{"formula": "IST", "sg": "#15", "xc": "DFT-r2SCAN", "average distance from In to its 6 nearest neighbors [Å]": 3.088}
{"formula": "In7TlTe4", "sg": "#8", "xc": "DFT-PBEsol", "average distance from In to its 6 nearest neighbors [Å]": 3.133, "average distance from Tl to its 6 nearest neighbors [Å]": 3.218}
{"formula": "In5ScSb2Te4", "sg": "#1", "xc": "DFT-r2SCAN", "average distance from In to its 6 nearest neighbors [Å]": 3.116}
{"formula": "In5AlRh2Y6Ge4", "sg": "#38", "xc": "DFT-r2SCAN", "average distance from In to its 6 nearest neighbors [Å]": 2.872}